Simulation summary

Compound  Symmetry  Case  Theory  Remark  Result
Ga4Na9  Cmcm  -  LDA  doubtful: it includes the strain energy of another functional's geometry  formation enthalpy -0.01 eV atom⁻¹
Ga2B2N3Sb  Amm2  -  PBE  -  density 2.949 g/cm3; mean distance to the closest neighbouring atom 1.669 Å; unit-cell parameter a 2.820 Å; cell parameter along the b axis 7.560 Å; unit-cell edge length c 17.16 Å; ⟨d⟩ from the Ga site to its 2 NNs 1.883 Å
ordered Ge0.25Si0.75O2  C2/m  -  GW (G₀W₀@PBE)  -  theoretical direct gap Eg,dir 6.938 eV
WC  Fm-3m  -1% biaxial strain in the (110) plane  PBE  -  mean density of states in a window of roughly ±0.2 eV centred on EF 0.518 states/eV per atom; energy difference ΔE with respect to the unstrained lattice 4.096 meV atom⁻¹; mean in-plane stress σ∥ (positive = tensile) -6.583 GPa